{"formula": "Ga2MoO6", "sg": "#60", "xc": "r2SCAN+rVV10", "V/N [A^3/atom]": 10}
{"formula": "AcGe2", "sg": "#212", "xc": "r²SCAN", "ρ [g/cc]": 7.68, "energy relative to the most stable decomposition products [meV atom⁻¹]": 237, "E_coh per atom [eV/atom]": 4.23, "density of states at the Fermi energy [per eV per atom]": 0.75}
{"formula": "BiGa24In8P31", "sg": "#160", "xc": "HSEsol", "net spin moment [μB per atom]": 0.0}
{"formula": "KS9", "sg": "C2", "xc": "GGA-PBEsol", "net spin moment [μB per atom]": 0.0}
{"formula": "2H-S2V", "xc": "r2SCAN+rVV10", "V/N [A^3/atom]": 18}
{"formula": "In2AlAs3", "sg": "C2221", "case": "interstitial H", "xc": "the study of a defect (r2SCAN+rVV10, against HSE06's band edges)", "mid-gap defect formation energy in the most favourable chemical-potential limit [eV]": 1.72}
{"formula": "Y2Ru3Si3", "sg": "P4/nmm", "xc": "r²SCAN", "weighted surface energy of the Wulff shape [J m⁻²]": 1.42, "proportion of the equilibrium particle surface occupied by the dominant facet type [%]": 51, "Wulff shape flatness": 2.46, "elongation of the Wulff polyhedron": 1, "degree of sphericity of the equilibrium crystal habit": 0.81, "formation energy of a 5 nm nanoparticle [eV/atom]": -0.707}
{"formula": "H2Na2TeZn", "sg": "#44", "xc": "r2SCAN+rVV10", "ρ [g/cc]": 3.46, "E_coh per atom [eV/atom]": 2.34}
{"formula": "Be2Sn3Se3S3Br4", "sg": "P2/m", "xc": "HSE", "computed band-gap energy [eV]": 1.6}
{"formula": "MgIr2", "sg": "P63/mmc", "case": "face: (0 0 1)", "xc": "r2SCAN, with faces that a learned potential relaxed and DFT didn't", "E_f (5 nm NP, from slabs relaxed by MLIP, not DFT) [eV/atom]": -0.037}
{"formula": "Ir6ZnAl5", "sg": "Cmmm", "xc": "r²SCAN", "ρ [g/cc]": 13.98, "energy relative to the most stable decomposition products [meV atom⁻¹]": -9, "E_coh per atom [eV/atom]": 6.13, "density of states at the Fermi energy [per eV per atom]": 0.11}
{"formula": "SnH6C2P2O6", "sg": "#173", "xc": "optB86b-vdW", "V/N [A^3/atom]": 12}
{"formula": "In3O2Y6", "sg": "#139", "xc": "r²SCAN", "ρ [g/cc]": 5.58, "energy relative to the most stable decomposition products [meV atom⁻¹]": 88, "E_coh per atom [eV/atom]": 4.91, "density of states at the Fermi energy [per eV per atom]": 0.41}
{"formula": "Li3LuN2", "sg": "Ia-3", "xc": "r²SCAN", "heat of formation [eV/atom]": -1.0}
{"formula": "HgMo7N28Si14", "sg": "#187", "xc": "r²SCAN", "V/N [A^3/atom]": 11}
{"formula": "B4Ga3O12Tl", "sg": "#155", "xc": "r2SCAN+rVV10", "ρ [g/cc]": 5.69, "E_coh per atom [eV/atom]": 5.77}
{"formula": "Mg8MoSb15Sn7Te(01-1) surface", "sg": "#1", "xc": "r²SCAN", "γ_surf [J m⁻²]": 0.5}
{"formula": "Ge2Si4V3", "sg": "#21", "xc": "r²SCAN", "ρ [g/cc]": 5.77, "energy relative to the most stable decomposition products [meV atom⁻¹]": 76, "E_coh per atom [eV/atom]": 4.82, "density of states at the Fermi energy [per eV per atom]": 0.50}
{"formula": "As2CoNi(011) surface", "sg": "#51", "case": "slab: large", "xc": "RPBE", "hydrogen adsorption energy calculated with the RPBE functional [eV]": -0.05, "oxygen adsorption energy calculated with the RPBE functional [eV]": 1.20, "RPBE adsorption energy of H relative to that of O [eV]": -1.25}
{"formula": "AsTe2Zn3(21-30) surface", "sg": "#186", "xc": "r2SCAN+rVV10", "γ_surf [J m⁻²]": 0.4}
{"formula": "BaF6Ge", "sg": "#148", "xc": "r2SCAN+rVV10", "computed band-gap energy [eV]": 7.3}
{"formula": "Cs2GeMg", "sg": "#63", "xc": "r²SCAN", "V/N [A^3/atom]": 43}
{"formula": "GaSe", "sg": "#15", "xc": "r2SCAN+rVV10", "ρ [g/cc]": 4.86, "energy relative to the most stable decomposition products [meV atom⁻¹]": 233, "E_coh per atom [eV/atom]": 3.31, "experimental value": "GaSe (hexagonal, layered): density = 5.03 g/cm³"}
{"formula": "Sr4GeTe2", "sg": "Pnma", "xc": "r2SCAN+rVV10", "V/N [A^3/atom]": 37}
{"formula": "Ba3SrTi4O12", "sg": "I4mm", "xc": "r²SCAN", "ρ [g/cc]": 5.77, "energy relative to the most stable decomposition products [meV atom⁻¹]": 6, "E_coh per atom [eV/atom]": 6.45}
{"formula": "Hf2Ni4Sn3Ta2Zn", "sg": "#111", "xc": "r²SCAN", "incompressibility [GPa]": 152}
{"formula": "AlNi6V3", "sg": "#11", "xc": "r²SCAN", "ρ [g/cc]": 7.76, "energy relative to the most stable decomposition products [meV atom⁻¹]": 39, "E_coh per atom [eV/atom]": 4.82, "density of states at the Fermi energy [per eV per atom]": 0.77}
{"formula": "B4In3K2N4Sn2", "sg": "#187", "xc": "r²SCAN", "ρ [g/cc]": 3.82, "energy relative to the most stable decomposition products [meV atom⁻¹]": 110, "E_coh per atom [eV/atom]": 4.73, "density of states at the Fermi energy [per eV per atom]": 0.24}
{"formula": "As7Ba8Cu3NaO32S", "sg": "#1", "xc": "HSE06, on the structure from r2SCAN+U", "high-frequency dielectric constant ε∞": 2.71}
{"formula": "orthorhombic BCr", "xc": "r²SCAN", "shear modulus G [GPa]": 239, "elastic modulus (E) [GPa]": 560}
{"formula": "Ca2O8Zr3", "sg": "#2", "xc": "HSE", "net spin moment [μB per atom]": 0.0}
{"formula": "O3PtSr", "sg": "#185", "xc": "r²SCAN", "net spin moment [μB per atom]": 0.0}